{"compound": "the gas-phase dissociation RuCl2Br2 → RuCl2Br + Br", "method": "r²SCAN-D4//ωB97X-D3(BJ)", "remark": "not checked against measurements", "D_0 [eV]": 2.15}